Calculated properties

Within rev-vdW-DF2, the reaction Ni(tmeda)(CH3)Cl* + H* → Ni(tmeda)Cl* + CH4* on Al/Ni-terminated NiAl(110) (tmeda: tetramethylethylenediamine) (remark: this method missed its lab check; a bond is so stretched that an adsorbate may be little more than its pieces; a lower minimum lies just before the saddle; the top lies below the separated reactants or products) is found to have a ΔE‡ from the separately adsorbed reactants of -0.11 eV.

An O atom (bonded to Mo) of intact adsorbed MoO2Cl2 on bare, unpassivated (001) surface of the monoclinic polymorph of HfO2 (θ = 0.95 nm⁻²) was studied in HSE06 ΔSCF on r2SCAN+rVV10 geometries (remark: not checked against measurements; the surface is metastable, as it has a lower form; partly dissociated, with a bond stretched by over 18%; at best metastable, as a reacted form is lower; a bond of the surface opens), where its O 1s core-electron binding energy shift (ΔCEBE) relative to O bound to Mo in an isolated MoO2Cl2 molecule equals -1.96 eV.